Simulation summary

Formula; Case; Theory; Remark; Cl 2p3/2 core-electron binding energy shift (ΔCEBE) relative to Cl bound to Hf in an isolated HfCl4 molecule [eV]; Cl 2p3/2 initial-state shift vs. Hf-bound Cl in HfCl4(g) [eV]; Screening term in ΔEB(Cl 2p3/2) relative to Hf-bound Cl in HfCl4(g) [eV]
(101)-oriented α-cristobalite SiO2 with a single-silanol surface concentration of 4.9 × 10¹⁴ cm⁻²; "Cl atom (in CH3Cl2HfO; bonded to Hf; Cl-Hf 2.34 Å) of the adsorbed product of the step O-HfCl3* + MeOH → O-HfCl2(OMe)* + HCl (earlier: HfCl4 binds at O-H and loses Cl as HCl), adsorbed at a surface density of 0.61 × 10¹⁴ per cm²"; r²SCAN ΔSCF on r²SCAN+rVV10 geometries; "not checked against measurements; the product may have lower forms"; -1.71; -1.17; -0.54